| formula | space group | system | functional | result |
|---|---|---|---|---|
| hexagonal zirconium tantalum aluminum carbide (ZrTaAlC) | #186 | - | SevenNet-l3i5 (machine-learned potential) | formation energy from the elements -0.61 eV/atom |
| orthorhombic gallium aluminum phosphide (GaAlP2) | #25 | neutral antisite aluminum on the gallium sublattice (site 2 of 2), 48-atom cell, from the pure elements | DFT-HSE06 | ΔE_f -0.42 eV |
| monoclinic Ag2HgSnS2Te2 | #5 | thallium replacing mercury, 1 in 4 | AM05 | theoretical HOMO-LUMO gap 0.000 eV |
| cubic YAu5 intermetallic | #216 | neutral yttrium monovacancy, 24-atom cell | DFT (LDA) | near-Fermi-level density of states (DOS, window half-width ≈ 0.4 eV) 0.424 states/eV per atom |